Computed values

1. Cu(111) (clean surface), surface Cu atom (bonded to 9 Cu, and to C of the adsorbate; 0.1 Å above the adsorbate-free surface's top heavy atom; one of 3 alike) beside intact adsorbed CH3, coverage 1.14 × 10¹⁴ cm⁻²: r2SCAN on r2SCAN+rVV10 geometries ground-state Bader charge of Cu 0.12 e, net Bader charge of the core-ionized copper atom, core-hole charge included 0.62 e